Rb2NaLaF6 (I4/m, No. 87), (100)-oriented surface, 9.5-Å-thick slab by PET-MAD-S 1.6 (machine-learned potential) => surface energy 0.52 J m⁻²
full-Heusler Sr2AuBi, (110)-oriented surface, 5.6-Å-thick slab by hybrid DFT (HSE06) => electron affinity 2.65 eV
ordered InTe0.5S0.5 (Cm, No. 8) by rev-vdW-DF2 => isotropic shear modulus μ (Hill approximation) 12.47 GPa, Hill-averaged Young's modulus 31.98 GPa, ν_VRH 0.283
Mg2AgInSe4 (I-42m, No. 121) by optB88-vdW => isotropic shear modulus μ (Hill approximation) 13.09 GPa, Hill-averaged Young's modulus 35.97 GPa, single-crystal elastic constant C11 59.46 GPa, single-crystal elastic constant C12 44.91 GPa, single-crystal elastic constant C13 41.71 GPa, single-crystal elastic constant C33 54.34 GPa
Pt2S3Se (P3m1) by HSE06+D3(BJ) => calculated largest gap near EF 0.779 eV, calculated ε(lowest unoccupied) − ε(highest occupied) 0.779 eV
Ta2RuSi2 (C2/m), neutral Si vacancy, 30-atom cell by TPSS => calculated ε(lowest unoccupied) − ε(highest occupied) 0.000 eV
BaSr2Cu, (11-20) film, about 9 Å thick (on the ordered crystal's own axes), with Ca for the outermost Ba by DFT-PBEsol => work function Φ 2.72 eV
Hf2TiNi4Ge4 (Immm, No. 71), neutral Hf monovacancy, 33-site supercell by DFT (LDA) => N(E) within ~0.4 eV of EF 0.566 states/eV per atom
niobium diphosphide (C2/m, No. 12), (110)-oriented surface, 6.0-Å-thick slab by hybrid DFT (HSE06) (remark: doubtful) => work function Φ 5.08 eV
TaRh2Al (P4/mmm, No. 123), (110)-oriented surface, 4.1-Å-thick slab by r²SCAN+SOC => N(E) within ~0.2 eV of EF 0.693 states/eV per atom
ordered Sn0.125Ge0.6875Si0.1875 (Pm, No. 6), Al at the Ge position (site 1 of 11), with 4.55% aluminum by DFT (LDA) => calculated ε(lowest unoccupied) − ε(highest occupied) 0.000 eV
K2VBr6 (Fm-3m, No. 225), (111)-oriented surface, 17.6-Å-thick slab by HISS => largest atomic spin magnetic moment 1.105 Bohr magnetons
LaRu2In2B (P4/mmm, No. 123), neutral interstitial He, 24-atom host supercell, chemical potentials taken from the elemental phases by MACE-MPA-0 (machine-learned potential) => defect formation enthalpy ΔHf 0.43 eV
Cs2Cd2SPo2 (C2/m, No. 12), (010)-oriented surface, 7.1-Å-thick slab by DFT-PBEsol => electron affinity 2.94 eV
Y2CrMoCSi2 (Cm, No. 8), (010)-oriented surface, 9.3-Å-thick slab by r²SCAN+rVV10 (remark: doubtful: it includes the strain energy of another functional's geometry) => surface energy 2.42 J m⁻²
ordered W0.5Mo0.5Pd2 (P4/mmm, No. 123), Ta at the W position, 1-in-9 replacement by r²SCAN+SOC (remark: doubtful: it includes the strain energy of another functional's geometry) => substitution energy E_sub -1.11 eV
NbWSe4 (Pm, No. 6) by r²SCAN+rVV10 => N(E) within ~0.4 eV of EF 0.427 states/eV per atom
LaHS2 (P21/m), (100) surface, 15.6 Å film by BLYP => ionization potential (IP) 5.42 eV
Ti3Zn2O, (001)-oriented film, thickness ≈ 8 Å, indices referred to the ordered cell, Zr substituted for the outermost Ti by hybrid DFT (HSE06) => calculated VBM–CBM gap 0.00 eV
aluminium thiophosphate (C2/m, No. 12) by HSE06+D3 => a 10.82 Å, b lattice parameter 7.311 Å, unit cell dimension c 6.330 Å, crystallographic density Dx 2.471 g/cm3, average nearest-neighbor distance 2.088 Å, β angle of the conventional unit cell 91.19 degrees
Pt2PdNi6 (P42/mnm, No. 136) by PBEsol+SOC => calculated VBM–CBM gap 0.00 eV
YZr2Zn (P4mm, No. 99), (110)-oriented surface, 7.0-Å-thick slab by DFT (r2SCAN) => work function Φ 3.46 eV
NbAu2 (P6/mmm, No. 191), Ge at the Au position, 1-in-18 replacement by DFT-PBEsol => substitution energy E_sub 0.84 eV
Sr2Au4ZnGe3 (P-4m2), neutral Ge vacancy (4-fold site), 30-atom cell by DFT (r2SCAN) => N(E) within ~0.4 eV of EF 0.408 states/eV per atom